DFT results

rhombohedral scandium titanium nitride ScTiN₂ [R-3m] / r²SCAN / width of the clear window above the lowest plasmon: 0.00 eV / width of the hyperbolic range of photon energy: 0.00 eV / chroma C*: 5 / lightness L*: 51 / redness a*: 5 / yellowness b*: 1
La2CdIn5 [P4/mmm] / r2SCAN+rVV10 / bulk modulus: 58 GPa